HfMoN2O2 [C2/m], (001) surface, 13.0 Å film by WC → calculated direct band gap 1.312 eV
InBi [P4/nmm], (100) surface, 7.5 Å film by GGA-PBE → surface energy per unit area 0.37 J/m^2